Formula & Case & Method & Remark & Adsorption energy prior to reaction, negative for binding [eV] & Reaction energy relative to the separated reactants [eV] \\
\hline
clean AlSb(110) & reaction Si2H6(g) → SiH3* + SiH3* (dissociative adsorption; SiH3 goes to the Sb atom and SiH3 to the Al atom) at two bonded surface atoms (bare Al and bare Sb), 1.61 nm² cell & RPBE//r2SCAN+rVV10 & not checked against measurements & 0.13 & -0.12 \\